DD-RSH-CAM with spin-orbit coupling gives CuBe2AlS4 (space group Pmn21) a calculated DD-RSH-CAM minimum direct gap minus fundamental gap of 0.25 eV.